Computed values

According to r2SCAN+U, BaMoF7 [No. 11] has an electron effective mass m* of 8.90 m_0.
At the r2SCAN level, V2Ni9Sn [No. 123] shows an incompressibility of 213 GPa.